Within r2SCAN, the titanium–carbon complex (Ti(In)–C(O)) in bixbyite In2O3 (charge +2, C1 symmetry, local vibrational mode: the highest of 2, mainly a stretch of O-C) (remark: its lab check passed, but had no case like this) is found to have a harmonic vibrational wavenumber of 1026 cm-1, a harmonic frequency with ¹³C substituted for ¹²C at the defect C atom of 1003 cm-1 and a ¹⁸O-labelled mode wavenumber in the harmonic approximation (label replacing one ¹⁶O at 1.39 Å from the C of the defect) of 1003 cm-1. C on N's site next to a vacancy of N in wurtzite AlN (space group P63mc) (charge +2, Cs symmetry, local vibrational mode: the only one) was studied in r2SCAN (remark: may lie within the host's longitudinal optical band), where its harmonic vibrational wavenumber equals 925 cm-1. Within r2SCAN+rVV10, a loss peak (mostly the O-H stretch of OH bonded to Ga) in the infrared difference spectrum (after less before, reacting groups only, field normal to the surface, 20 cm-1 line width) of the step O-H* + TiCl4 → O-TiCl3* + HCl on amorphous InGaZnO4 with 6.9 OH per nm² (1.2 nm² cell) (remark: such values missed their lab check in r2SCAN+rVV10; one small patch, and a learned potential made the glass; the product may have lower forms) is found to have an ω_harm of 3814 cm-1. The band of the skeletal bend at CH bonded to two C and Ir (mixed with the antisymmetric Ir-C stretch of CH bonded to two C and Ir; the 3rd highest in wavenumber of 4 such; one mode per cell) at the reacting site after the step RuCp2 → Ru(C5H5)* + C5H5* on clean Ir(111) (1.0 nm² cell) was studied in PBEsol (remark: such values missed their lab check in r2SCAN+rVV10; the product may have lower forms), where its ω_harm equals 594 cm-1. A gain peak (mostly the antisymmetric Si-O stretch of O bonded to two Si) in the infrared difference spectrum (after less before, reacting groups only, field normal to the surface, 20 cm-1 line width) of the step O-H* + SiMe3(OEt) → O-SiMe2(OEt)* + CH4 on amorphous SiO2 with 4.1 OH per nm² (1.5 nm² cell) was studied in r2SCAN+rVV10 (remark: such values missed their lab check in r2SCAN+rVV10; one small patch, and a learned potential made the glass; the product may have lower forms), where its ω_harm equals 1120 cm-1. Within rev-vdW-DF2, the band of the umbrella of CH3 bonded to Si (3 modes per cell) at the reacting site after the step SiMe3(NMe2) → SiMe3* + NMe2* on clean Cu(111) (0.9 nm² cell) (remark: such values missed their lab check in r2SCAN+rVV10; the product may have lower forms) is found to have a mean harmonic wavenumber weighted by IR intensity of 1218 cm-1. Within PBEsol, the band of the Mo-O stretch of O bonded to three Hf and Mo (mixed with the symmetric Mo-F stretch of F bonded to Hf and Mo; one mode per cell) at the reacting site after the step O-H* + MoF6 → O-MoF5* + HF on HfO2(-111) (monoclinic, hydroxylated, terminal OH 2.3/nm², bridging OH 2.3/nm²) (1.3 nm² cell) (remark: such values missed their lab check in r2SCAN+rVV10; other bonds also changed, which the equation doesn't show; the product may have lower forms) is found to have an ω_harm of 553 cm-1. Within HSE06 at r2SCAN's lattice, P on Si's site next to Ti on Hf's site in HfSiO4 (space group I41/amd) (charge +1, C2v symmetry, local vibrational mode: the only one) (remark: its lab check passed, but had no case like this; may lie within the host's longitudinal optical band) is found to have a harmonic vibrational wavenumber of 1143 cm-1. The band of the symmetric Si-B stretch of BH2 bonded to two Si (one mode per cell) at the reacting site after the step B2H6(g) → BH3* + BH3(g) (at the two atoms of one dimer (bare Si and bare Si)) on Si(001)-(2×1):H surface (termination intact outside the sites involved) (2.4 nm² cell) was studied in rev-vdW-DF2 (remark: the product may have lower forms), where its ω_harm equals 577 cm-1. Within r2SCAN, the vacancy–aluminum complex (V(Te)–Al(Zn)) in zinc-blende ZnTe (charge +1, Cs symmetry, local vibrational mode: the 2nd highest of 4) (remark: the structure may be metastable in r2SCAN) is found to have a harmonic vibrational wavenumber of 273 cm-1 and a harmonic wavenumber for a supercell of 64 lattice sites with single-k-point sampling of 273 cm-1. The band of the skeletal bend at Al bonded to three F and three O (mixed with the motion of the slab's own bonds; Al-F stretch of F bonded to three Al; 2 modes per cell) on fluorinated α-Al2O3(1-102), with 8.2 terminal F and 8.2 bridging F per nm² (1.2 nm² cell) was studied in PBEsol (remark: such values missed their lab check in r2SCAN+rVV10; less sure, as it couples to atoms that were held), where its mean harmonic wavenumber weighted by IR intensity equals 569 cm-1. Within PBEsol at r2SCAN's lattice, the silicon–magnesium complex (Si(Ga)–Mg(Ga)) in zinc-blende GaAs (charge 0, Cs symmetry, local vibrational mode: the 3rd highest of 6) is found to have a harmonic wavenumber for a supercell of 64 lattice sites with single-k-point sampling of 367 cm-1. Within r2SCAN, the phosphorus–gallium complex (P(Ge)–Ga(Si)) in zinc-blende SiGe (an ordered alloy, charge 0, C3v symmetry, local vibrational mode: the 4th highest of 4, 2-fold degenerate, in a phonon gap) (remark: its lab check passed, but had no case like this) is found to have a harmonic vibrational wavenumber of 251 cm-1. The band of the antisymmetric C-H stretch of CH3 bonded to N (3 modes per cell) at the reacting site after the step SiMe3(NMe2) → SiMe3* + NMe2* on Mo(110), with half a layer of O in threefold hollows (2×1) (1.1 nm² cell) was studied in rev-vdW-DF2 (remark: such values missed their lab check in r2SCAN+rVV10; the product may have lower forms), where its mean harmonic wavenumber weighted by IR intensity equals 2979 cm-1. Within r2SCAN+rVV10, the band of the antisymmetric C-H stretch of CH3 bonded to C (the higher in wavenumber of 2 such; one mode per cell) at the reacting site after the step ZnEt2 → ZnEt* + Et* on Ru(0001), with a quarter layer of O in hcp hollows (2×2) (1.0 nm² cell) (remark: such values missed their lab check in r2SCAN+rVV10; the product may have lower forms) is found to have an ω_harm of 3112 cm-1, an anharmonic wavenumber estimated from a Morse potential of 2980 cm-1 and a vibrational wavenumber in the harmonic approximation with hydrogen exchanged for deuterium of 2301 cm-1. Within RPBE at r2SCAN's lattice, the silicon–nitrogen complex (Si(La)–N(O)) in A-La2O3 (charge +3, at a 4-fold site of O, C1 symmetry, local vibrational mode: the 3rd highest of 5, mainly a stretch of O-Si) (remark: its lab check passed, but had no case like this) is found to have a harmonic vibrational wavenumber of 829 cm-1. Within PBEsol, the band of the skeletal bend at B bonded to two F and two Rh (mixed with the symmetric B-F stretch of F bonded to B; the higher in wavenumber of 2 such; one mode per cell) at the reacting site before the step F* + BF2* → BF3 (earlier: BF3 dissociates at its bond to F) on clean Rh(111) (1.0 nm² cell) (remark: such values missed their lab check in r2SCAN+rVV10) is found to have an ω_harm of 534 cm-1. Within r2SCAN+rVV10, the band of the antisymmetric Mo-O stretch of O bonded to Mo and Ti (one mode per cell) at the reacting site after the step MoO2Cl* → MoO2* + Cl* (earlier: MoO2Cl2 dissociates at its bond to Cl) on bare anatase TiO2(101) surface (1.2 nm² cell) (remark: such values missed their lab check in r2SCAN+rVV10; the product may have lower forms) is found to have an ω_harm of 769 cm-1. Within RPBE at r2SCAN's lattice, Al on Si's site next to interstitial H in ZrSiO4 (space group I41/amd) (charge 0, C1 symmetry, local vibrational mode: the highest of 4, mainly a stretch of O-H) (remark: rough, as the stretch pulls hard on its neighbours) is found to have a harmonic vibrational wavenumber of 3257 cm-1. Within PBEsol, the band of the Si-N stretch of NH bonded to Hf and Si (one mode per cell) at the reacting site before the step N-Hf(NH2)(NEtMe)2* + NH3 → N-Hf(NH2)2(NEtMe)* + HNEtMe (earlier: Hf(NEtMe)4 binds at N-H and loses NEtMe as HNEtMe, then NH3 replaces the grafted group's NEtMe with NH2, releasing HNEtMe) on β-Si3N4(0001) with 6.0 NH2 and 6.0 NH per nm² (1.5 nm² cell) (remark: such values missed their lab check in r2SCAN+rVV10) is found to have an ω_harm of 860 cm-1. The silicon–magnesium complex (Si(Ga)–Mg(Ga)) in zinc-blende GaP (charge 0, Cs symmetry, local vibrational mode: the 4th highest of 4 found about its light atoms, in a phonon gap) was studied in r2SCAN (remark: its lab check passed, but had no case like this), where its harmonic vibrational wavenumber equals 273 cm-1 and its wavenumber ν̃ in the harmonic approximation (Si-30 replacing Si-28 on the defect's Si site) equals 272 cm-1. B on Ga's site next to interstitial Li in wurtzite GaN (space group P63mc) (charge +1, Cs symmetry, local vibrational mode: the 2nd highest of 9) was studied in PBEsol at r2SCAN's lattice (remark: may lie within the host's longitudinal optical band), where its harmonic vibrational wavenumber equals 756 cm-1. Within r2SCAN+rVV10, a gain peak (mostly the rock of CH3 bonded to N) in the infrared difference spectrum (after less before, reacting groups only, field normal to the surface, 20 cm-1 line width) of the step O-H* + Hf(NMe2)4 → O-Hf(NMe2)3* + HNMe2 on 4H-SiC(0001), with one OH on each top Si atom (1.0 nm² cell) (remark: an idealized termination; the product may have lower forms) is found to have an ω_harm of 1266 cm-1. Within r2SCAN+rVV10, a gain peak (mostly the C-H stretch of CH3 bonded to N; the lower in wavenumber of 2 such) in the infrared difference spectrum (after less before, reacting groups only, field normal to the surface, 20 cm-1 line width) of the step SiMe3(NMe2) → SiMe3* + NMe2* on bare Al(111) (1.1 nm² cell) (remark: such values missed their lab check in r2SCAN+rVV10; the product may have lower forms) is found to have an ω_harm of 2907 cm-1.